Computed values

| Crystal | System | Method | Remark | Initial mean ICOHP of intact Pd–Pd backbonds, surface Pd later bonded to 2 added Br [eV] | ⟨ICOHP⟩ of intact Pd–Pd backbonds, after modification, surface Pd with 2 added Br [eV] |
|---|---|---|---|---|---|
| initially unpassivated palladium (111) surface with bromine adsorbed to an areal density of 11.4 atoms/nm² | 0.79 nm² cell | r2SCAN+rVV10 | a rebuilt layer, which a real surface needn't reach; from a provisional projection; its electronic state is in doubt; r2SCAN+rVV10's magnetism here may be an artefact | -0.90 | -0.84 |